First-principles data

Formula, Symmetry, Functional, Heat of formation [eV per atom]
GeSnTe2, "P4/mmm, No. 123", DFT (PBE), -0.2